First-principles data

[MS1] Sr2SnPbBr8 [C2/m, #12]: electron effective mass m* = 0.75 m_e
[BLYP] MnAu2Ga [Fm-3m, #225] (remark: doubtful: it includes the strain energy of another functional's geometry): enthalpy of formation = -0.05 eV per atom